A F<sub>N</sub> center in wurtzite InN (defects of charge +2 at 1×10²⁰ cm⁻³, no scattering by free electrons or holes, mean over crystal directions) was studied in HSE06 (partly with r2SCAN force constants) + T-matrix and Boltzmann transport (remark: the same calculation in r2SCAN missed its lab check on dopants that give free carriers), where its lattice thermal conductivity at 300 K with defect scattering from the mass difference only equals 132 W/(m K). Within r2SCAN + T-matrix and Boltzmann transport, a C<sub>Al</sub> center in 2H-AlN (charge state -1, off-center C, free-carrier scattering neglected, defect concentration 1×10²⁰ cm⁻³) (remark: this method missed its lab check on dopants that give free carriers; the defect's scattering is probably a little low) is found to have a κ<sub>L</sub> (⊥ c, 300 K) of 184 W/(m K) and a κ<sub>ph</sub>(300 K) along c of 175 W/(m K). Within r2SCAN + T-matrix and Boltzmann transport, a F<sub>Si</sub> center in diamond cubic Si (charge state +1, off-center F, free-carrier scattering neglected, defect concentration 1×10²⁰ cm⁻³) (remark: this method missed its lab check on dopants that give free carriers; rough, as an atom is too loosely held to be harmonic) is found to have a lattice thermal conductivity at 300 K with defect scattering from the mass difference only of 157 W/(m K) and a lattice thermal conductivity at 300 K with defect scattering from force-constant changes only of 44.9 W/(m K). Within r2SCAN + T-matrix and Boltzmann transport, a Fe<sub>Zn</sub> center in wurtzite ZnO (isotropic average, +1 charge state, 5 unpaired spins, electron-phonon scattering not included) (remark: this method missed its lab check on dopants that give free carriers; the defect's scattering is probably a little low; leaves out scattering by the defect's spin or reorientation) is found to have a κ<sub>lat</sub>(300 K) at a defect concentration of 1×10¹⁷ cm⁻³ of 48.1 W/(m K), a phonon thermal conductivity at 300 K and a defect density of 1 × 10¹⁸ cm⁻³ of 48.1 W/(m K), a lattice thermal conductivity (LTC) with 1 × 10^19 defects/cm^3 at T = 300 K of 47.7 W/(m K), a lattice heat conductivity for 1 × 10²⁰ defects per cubic centimetre at 300 K of 44.5 W/(m K) and a κ<sub>lat</sub>(300 K) at a defect concentration of 1×10²¹ cm⁻³ of 30.3 W/(m K). Within r2SCAN + T-matrix and Boltzmann transport, an In<sub>Mg</sub> center in B1 MgO (charge state +1, free-carrier scattering neglected, defect concentration 1 × 10²⁰ cm⁻³) (remark: this method missed its lab check on dopants that give free carriers; the defect's scattering is probably a little low) is found to have a lattice thermal conductivity at 300 K with a boundary scattering length of 20 nm of 16.8 W/(m K), a lattice thermal conductivity at 300 K with a boundary scattering length of 100 nm of 25.4 W/(m K) and a lattice thermal conductivity at 300 K with a boundary scattering length of 1000 nm of 33.0 W/(m K). Within PBEsol (partly with r2SCAN force constants) + T-matrix and Boltzmann transport, an Al<sub>In</sub> center in zinc-blende InP in #216 (charge q = 0, n<sub>def</sub> = 1×10²⁰ cm⁻³) (remark: the same calculation in r2SCAN missed its lab check) is found to have a lattice thermal conductivity at 300 K with a boundary scattering length of 20 nm of 3.71 W/(m K), a lattice thermal conductivity at 300 K with a boundary scattering length of 100 nm of 8.33 W/(m K) and a lattice thermal conductivity at 300 K with a boundary scattering length of 1000 nm of 17.7 W/(m K). A Ta<sub>Ga</sub> center in β-Ga<sub>2</sub>O<sub>3</sub> (Ga_oct site, charge state +2, n<sub>def</sub> = 1 × 10²⁰ cm⁻³, scattering by free carriers not included, isotropic average) was studied in HSE06 (partly with r2SCAN force constants) + T-matrix and Boltzmann transport (remark: the same calculation in r2SCAN missed its lab check on dopants that give free carriers; the defect's scattering is probably a little low), where its lattice thermal conductivity at 300 K with a boundary scattering length of 20 nm equals 4.72 W/(m K), its lattice thermal conductivity at 300 K with a boundary scattering length of 100 nm equals 6.93 W/(m K) and its lattice thermal conductivity at 300 K with a boundary scattering length of 1000 nm equals 10.0 W/(m K). A Co<sub>Si</sub> center in 4H-SiC in #186 (4H phase, 1×10²⁰ defects/cm³ on Si h sites, -2 charge state, spin moment 3 μ<sub>B</sub> each, excluding scattering by free carriers) was studied in r2SCAN + T-matrix and Boltzmann transport (remark: this method missed its lab check on dopants that give free carriers; the defect's scattering is probably a little low; leaves out scattering by the defect's spin or reorientation), where its κ<sub>L</sub> (⊥ c, 300 K) equals 221 W/(m K) and its κ<sub>ph</sub>(300 K) along c equals 195 W/(m K). A Zr<sub>Ga</sub> center in 3C-GaP (charge state +1, free-carrier scattering neglected, defect concentration 1 × 10²⁰ cm⁻³) was studied in r2SCAN + T-matrix and Boltzmann transport (remark: this method missed its lab check on dopants that give free carriers; the defect's scattering is probably a little low), where its lattice thermal conductivity at 300 K with defect scattering from force-constant changes only equals 41.1 W/(m K). An Al<sub>Si</sub> center in beta-Si<sub>3</sub>N<sub>4</sub> (q = -1, without phonon-carrier scattering, orientational average) was studied in PBEsol (partly with r2SCAN force constants) + T-matrix and Boltzmann transport (remark: the same calculation in r2SCAN missed its lab check on dopants that give free carriers; the defect's scattering is probably a little low; this method makes the pure crystal's conductivity far too high), where its κ<sub>lat</sub>(300 K) at a defect concentration of 1×10¹⁷ cm⁻³ equals 163 W/(m K), its phonon thermal conductivity at 300 K and a defect density of 1 × 10¹⁸ cm⁻³ equals 162 W/(m K), its lattice thermal conductivity (LTC) with 1 × 10^19 defects/cm^3 at T = 300 K equals 158 W/(m K), its lattice heat conductivity for 1 × 10²⁰ defects per cubic centimetre at 300 K equals 130 W/(m K) and its κ<sub>lat</sub>(300 K) at a defect concentration of 1×10²¹ cm⁻³ equals 71.3 W/(m K). A C<sub>i</sub> center in alpha-Ge (q = +1, 1 unpaired spin, without phonon-carrier scattering) was studied in PBEsol (partly with r2SCAN force constants) + T-matrix and Boltzmann transport (remark: the same calculation in r2SCAN missed its lab check on dopants that give free carriers; leaves out scattering by the defect's spin or reorientation; rough, as its electronic state depends on the k-points; the host's gap nearly or wholly closes in this functional; the force constants are rough; sensitive to a small gap between the defect's levels), where its κ<sub>lat</sub>(300 K) at a defect concentration of 1×10¹⁷ cm⁻³ equals 49.8 W/(m K), its phonon thermal conductivity at 300 K and a defect density of 1 × 10¹⁸ cm⁻³ equals 49.0 W/(m K), its lattice thermal conductivity (LTC) with 1 × 10^19 defects/cm^3 at T = 300 K equals 43.4 W/(m K), its lattice heat conductivity for 1 × 10²⁰ defects per cubic centimetre at 300 K equals 27.4 W/(m K) and its κ<sub>lat</sub>(300 K) at a defect concentration of 1×10²¹ cm⁻³ equals 10.8 W/(m K). Within r2SCAN + T-matrix and Boltzmann transport, a Fe<sub>Sn</sub> center in rutile SnO<sub>2</sub> in #136 (orientation-averaged, defect charge +1, spin moment 3 μ<sub>B</sub>, concentration 1·10²⁰ cm⁻³, neglecting scattering by free electrons and holes) (remark: this method missed its lab check on dopants that give free carriers; the defect's scattering is probably a little low; leaves out scattering by the defect's spin or reorientation; the change in the bonds probably reaches beyond the atoms calculated) is found to have a lattice thermal conductivity at 300 K with a boundary scattering length of 20 nm of 10.4 W/(m K), a lattice thermal conductivity at 300 K with a boundary scattering length of 100 nm of 19.0 W/(m K) and a lattice thermal conductivity at 300 K with a boundary scattering length of 1000 nm of 29.7 W/(m K). Within PBEsol (partly with r2SCAN force constants) + T-matrix and Boltzmann transport, a Cl<sub>O</sub> center in bromellite (BeO) (defects of charge +1 at 1×10²⁰ cm⁻³, no scattering by free electrons or holes, mean over crystal directions) (remark: the same calculation in r2SCAN missed its lab check on dopants that give free carriers; the defect's scattering is probably a little low) is found to have a lattice thermal conductivity at 300 K with defect scattering from force-constant changes only of 254 W/(m K). Within PBEsol (partly with r2SCAN force constants) + T-matrix and Boltzmann transport, Fe on Ga's site in wurtzite GaN in P63mc (charge +1, 4 unpaired electrons, no free-carrier scattering, averaged over directions) (remark: the same calculation in r2SCAN missed its lab check on dopants that give free carriers; the defect's scattering is probably a little low; leaves out scattering by the defect's spin or reorientation; from a small supercell, whose images affect the defect strongly; sensitive to a small gap between the defect's levels) is found to have a κ<sub>lat</sub>(300 K) at a defect concentration of 1×10¹⁷ cm⁻³ of 224 W/(m K), a phonon thermal conductivity at 300 K and a defect density of 1 × 10¹⁸ cm⁻³ of 221 W/(m K), a lattice thermal conductivity (LTC) with 1 × 10^19 defects/cm^3 at T = 300 K of 198 W/(m K), a lattice heat conductivity for 1 × 10²⁰ defects per cubic centimetre at 300 K of 111 W/(m K) and a κ<sub>lat</sub>(300 K) at a defect concentration of 1×10²¹ cm⁻³ of 35.5 W/(m K). A F<sub>As</sub> center in c-BAs (charge-neutral defect, F displaced from the lattice site after relaxation) was studied in HSE06 (partly with r2SCAN force constants) + T-matrix and Boltzmann transport (remark: the same calculation in r2SCAN missed its lab check; from a small supercell, whose images affect the defect strongly), where its κ<sub>lat</sub>(300 K) at a defect concentration of 1×10¹⁷ cm⁻³ equals 1560 W/(m K), its phonon thermal conductivity at 300 K and a defect density of 1 × 10¹⁸ cm⁻³ equals 1170 W/(m K), its lattice thermal conductivity (LTC) with 1 × 10^19 defects/cm^3 at T = 300 K equals 395 W/(m K) and its lattice heat conductivity for 1 × 10²⁰ defects per cubic centimetre at 300 K equals 99.7 W/(m K). Within HSE06 (partly with r2SCAN force constants) + T-matrix and Boltzmann transport, a vacancy on O's site in bixbyite In2O3 in Ia-3 (charge +2, no free-carrier scattering) (remark: the same calculation in r2SCAN missed its lab check on dopants that give free carriers; the defect's scattering is probably a little low; the change in the bonds probably reaches beyond the atoms calculated; a lower structure may have been missed; this charge state may not be the stable one) is found to have a κ<sub>lat</sub>(300 K) at a defect concentration of 1×10¹⁷ cm⁻³ of 12.8 W/(m K), a phonon thermal conductivity at 300 K and a defect density of 1 × 10¹⁸ cm⁻³ of 12.7 W/(m K), a lattice thermal conductivity (LTC) with 1 × 10^19 defects/cm^3 at T = 300 K of 12.5 W/(m K), a lattice heat conductivity for 1 × 10²⁰ defects per cubic centimetre at 300 K of 11.1 W/(m K) and a κ<sub>lat</sub>(300 K) at a defect concentration of 1×10²¹ cm⁻³ of 7.01 W/(m K). Within PBEsol (partly with r2SCAN force constants) + T-matrix and Boltzmann transport, a Pd<sub>C</sub> center in cubic diamond (C) (q = +1, 1 unpaired spin, without phonon-carrier scattering) (remark: the same calculation in r2SCAN missed its lab check on dopants that give free carriers; leaves out scattering by the defect's spin or reorientation; rough, as it's largely extrapolated to long waves; rough, as its spin state depends on the k-points) is found to have a κ<sub>lat</sub>(300 K) at a defect concentration of 1×10²¹ cm⁻³ of 71.3 W/(m K). Within PBEsol (partly with r2SCAN force constants) + T-matrix and Boltzmann transport, a Si<sub>O</sub> center in corundum (Al<sub>2</sub>O<sub>3</sub>) (q = +4, Si relaxed off-site to a vacancy–interstitial-like geometry, no electron–phonon scattering, defect density 1e20 cm⁻³, isotropic average) (remark: the same calculation in r2SCAN missed its lab check on dopants that give free carriers; the defect's scattering is probably a little low) is found to have a lattice thermal conductivity at 300 K with defect scattering from force-constant changes only of 23.7 W/(m K). A Mg<sub>In</sub> center in ZnInGaO<sub>4</sub> in #160 (orientationally averaged, ordered configuration, 1×10²⁰ cm⁻³ defects in the -1 charge state, without scattering by free carriers) was studied in PBEsol (partly with r2SCAN force constants) + T-matrix and Boltzmann transport (remark: the same calculation in r2SCAN missed its lab check on dopants that give free carriers; the defect's scattering is probably a little low; the real, disordered material conducts heat much less well), where its lattice thermal conductivity at 300 K with a boundary scattering length of 20 nm equals 5.07 W/(m K), its lattice thermal conductivity at 300 K with a boundary scattering length of 100 nm equals 8.92 W/(m K) and its lattice thermal conductivity at 300 K with a boundary scattering length of 1000 nm equals 15.2 W/(m K). Within PBEsol (partly with r2SCAN force constants) + T-matrix and Boltzmann transport, Sn on Ga's site in zinc-blende GaAs in F-43m (charge +1, no free-carrier scattering, 1e20 defects/cm³) (remark: the same calculation in r2SCAN missed its lab check on dopants that give free carriers; the defect's scattering is probably a little low) is found to have a lattice thermal conductivity at 300 K with a boundary scattering length of 20 nm of 5.58 W/(m K), a lattice thermal conductivity at 300 K with a boundary scattering length of 100 nm of 11.6 W/(m K) and a lattice thermal conductivity at 300 K with a boundary scattering length of 1000 nm of 21.0 W/(m K). Fe on Al's site in zinc-blende AlAs in F-43m (charge -1, 4 unpaired electrons, no free-carrier scattering, 1e20 defects/cm³) was studied in r2SCAN + T-matrix and Boltzmann transport (remark: this method missed its lab check on dopants that give free carriers; the defect's scattering is probably a little low; leaves out scattering by the defect's spin or reorientation), where its lattice thermal conductivity at 300 K with a boundary scattering length of 20 nm equals 7.43 W/(m K), its lattice thermal conductivity at 300 K with a boundary scattering length of 100 nm equals 16.4 W/(m K) and its lattice thermal conductivity at 300 K with a boundary scattering length of 1000 nm equals 31.6 W/(m K). AlSb in F-43m was studied in PBEsol (partly with r2SCAN force constants) + Boltzmann transport (3- and 4-phonon and isotope scattering) (remark: only informally compared with measurements), where its lattice thermal conductivity at 300 K with a boundary scattering length of 20 nm equals 5.00 W/(m K), its lattice thermal conductivity at 300 K with a boundary scattering length of 100 nm equals 12.1 W/(m K) and its lattice thermal conductivity at 300 K with a boundary scattering length of 1000 nm equals 25.8 W/(m K). Within r2SCAN + T-matrix and Boltzmann transport, Cl on N's site in BN in F-43m (charge +1, 1 unpaired electron, no free-carrier scattering, 1e20 defects/cm³) (remark: this method missed its lab check on dopants that give free carriers; the defect's scattering is probably a little low; leaves out scattering by the defect's spin or reorientation) is found to have a lattice thermal conductivity at 300 K with a boundary scattering length of 20 nm of 53.6 W/(m K), a lattice thermal conductivity at 300 K with a boundary scattering length of 100 nm of 125 W/(m K) and a lattice thermal conductivity at 300 K with a boundary scattering length of 1000 nm of 235 W/(m K). Within PBEsol (partly with r2SCAN force constants) + T-matrix and Boltzmann transport, a vacancy on Zr's site in monoclinic ZrO2 in P21/c (charge -4, no free-carrier scattering, 1e20 defects/cm³, averaged over directions) (remark: the same calculation in r2SCAN missed its lab check on dopants that give free carriers; the defect's scattering is probably a little low; the change in the bonds probably reaches beyond the atoms calculated; the host's anharmonic force constants fit less well than usual; a lower structure may have been missed; this charge state may not be the stable one) is found to have a lattice thermal conductivity at 300 K with a boundary scattering length of 20 nm of 3.93 W/(m K), a lattice thermal conductivity at 300 K with a boundary scattering length of 100 nm of 5.11 W/(m K) and a lattice thermal conductivity at 300 K with a boundary scattering length of 1000 nm of 6.40 W/(m K). A Si<sub>Hf</sub> center in monoclinic HfO<sub>2</sub> (defects of charge -2 at 1×10²⁰ cm⁻³, no scattering by free electrons or holes, mean over crystal directions) was studied in PBEsol (partly with r2SCAN force constants) + T-matrix and Boltzmann transport (remark: the same calculation in r2SCAN missed its lab check on dopants that give free carriers; the defect's scattering is probably a little low; the host's anharmonic force constants fit less well than usual), where its lattice thermal conductivity at 300 K with a boundary scattering length of 20 nm equals 4.63 W/(m K), its lattice thermal conductivity at 300 K with a boundary scattering length of 100 nm equals 6.97 W/(m K) and its lattice thermal conductivity at 300 K with a boundary scattering length of 1000 nm equals 9.60 W/(m K). Al on Si's site in zinc-blende GeSi in F-43m (ordered model, charge -1, no free-carrier scattering) was studied in r2SCAN + T-matrix and Boltzmann transport (remark: this method missed its lab check on dopants that give free carriers; the change in the bonds probably reaches beyond the atoms calculated; the real, disordered material conducts heat much less well), where its κ<sub>lat</sub>(300 K) at a defect concentration of 1×10¹⁷ cm⁻³ equals 128 W/(m K), its phonon thermal conductivity at 300 K and a defect density of 1 × 10¹⁸ cm⁻³ equals 127 W/(m K), its lattice thermal conductivity (LTC) with 1 × 10^19 defects/cm^3 at T = 300 K equals 123 W/(m K), its lattice heat conductivity for 1 × 10²⁰ defects per cubic centimetre at 300 K equals 97.5 W/(m K) and its κ<sub>lat</sub>(300 K) at a defect concentration of 1×10²¹ cm⁻³ equals 48.7 W/(m K). Within r2SCAN + T-matrix and Boltzmann transport, an In<sub>Ge</sub> center in rutile GeO<sub>2</sub> (defects of charge -1 at 1×10²⁰ cm⁻³, no scattering by free electrons or holes, mean over crystal directions) (remark: this method missed its lab check on dopants that give free carriers; the defect's scattering is probably a little low) is found to have a lattice thermal conductivity at 300 K with defect scattering from force-constant changes only of 45.3 W/(m K).